Calculated properties

1. Sn₄Bi [P2₁/c, #14]: r2SCAN+rVV10 total DOS at the Fermi energy calculated with SOC 0.49 per eV per atom
2. Fe₂Pd₃Pt [Cmmm, #65]: r2SCAN meta-GGA total DOS at the Fermi energy calculated with SOC 0.62 per eV per atom
3. MgTaB4 [Immm]: r2SCAN meta-GGA total DOS at the Fermi energy calculated with SOC 0.17 per eV per atom, cohesive energy including spin-orbit coupling 6.17 eV per atom
4. CuAu6Ga [I4/mmm]: r2SCAN meta-GGA total DOS at the Fermi energy calculated with SOC 0.26 per eV per atom
5. HfV₂H₄ [I4₁/a, #88]: r2SCAN meta-GGA total DOS at the Fermi energy calculated with SOC 0.44 per eV per atom, cohesive energy including spin-orbit coupling 3.87 eV per atom
6. La₄AuGaO [Cmcm, #63]: r2SCAN meta-GGA total DOS at the Fermi energy calculated with SOC 0.28 per eV per atom
7. Ni₂IrSi [Fmmm, #69]: r2SCAN meta-GGA total DOS at the Fermi energy calculated with SOC 0.60 per eV per atom, cohesive energy including spin-orbit coupling 5.46 eV per atom
8. La6RuIr [R-3]: r2SCAN meta-GGA total DOS at the Fermi energy calculated with SOC 0.89 per eV per atom, cohesive energy including spin-orbit coupling 4.79 eV per atom
9. RhIrCu [P4/nmm, #129]: r2SCAN meta-GGA total DOS at the Fermi energy calculated with SOC 0.84 per eV per atom, cohesive energy including spin-orbit coupling 5.18 eV per atom
10. InSnSbS [R3m, #160]: r2SCAN+rVV10 total DOS at the Fermi energy calculated with SOC 0.005 per eV per atom
11. YHg₃ [P6₃/mmc, #194]: r2SCAN meta-GGA total DOS at the Fermi energy calculated with SOC 0.51 per eV per atom
12. BaSnBi [Cmcm, #63]: r2SCAN+rVV10 total DOS at the Fermi energy calculated with SOC 0.38 per eV per atom
13. Pd₃BiP [Imma, #74]: r2SCAN meta-GGA total DOS at the Fermi energy calculated with SOC 0.40 per eV per atom
14. TiMoSn [I4/mmm, #139]: r2SCAN meta-GGA total DOS at the Fermi energy calculated with SOC 0.86 per eV per atom
15. PdAg12Au3 [P4/mmm]: r2SCAN meta-GGA total DOS at the Fermi energy calculated with SOC 0.25 per eV per atom
16. Ta₃Sn [P4/mmm, #123]: r2SCAN meta-GGA total DOS at the Fermi energy calculated with SOC 0.95 per eV per atom
17. Au5GeBi2 [Cm]: r2SCAN meta-GGA total DOS at the Fermi energy calculated with SOC 0.33 per eV per atom
18. Hf₃Mn₄Ge₄ [Immm, #71]: r2SCAN meta-GGA total DOS at the Fermi energy calculated with SOC 0.43 per eV per atom
19. La₂PdCu₃Sn₄ [P4̄m2, #115]: r2SCAN meta-GGA total DOS at the Fermi energy calculated with SOC 0.43 per eV per atom
20. Hf₉W₄Ni [P6₃/mmc, #194]: r2SCAN meta-GGA total DOS at the Fermi energy calculated with SOC 0.89 per eV per atom, cohesive energy including spin-orbit coupling 6.52 eV per atom
21. NiRuRhIr [R3m, #160]: r2SCAN meta-GGA total DOS at the Fermi energy calculated with SOC 1.21 per eV per atom, cohesive energy including spin-orbit coupling 5.55 eV per atom
22. HfIrGe [P6̄2m, #189]: r2SCAN meta-GGA total DOS at the Fermi energy calculated with SOC 0.14 per eV per atom
23. La₂PtGa₅ [Cmcm, #63]: r2SCAN meta-GGA total DOS at the Fermi energy calculated with SOC 0.31 per eV per atom
24. Tl2CuPaSe4 [P2/m]: r2SCAN+rVV10 total DOS at the Fermi energy calculated with SOC 0.07 per eV per atom